DFT results

Calculations on Ca2IrAl3 in P63/mmc with r²SCAN yield a nearest neighbours (Al–Al) of 2.66 Å, a nearest neighbours (Ir–Al) of 2.66 Å and a nearest neighbours (Ca–Al) of 3.13 Å.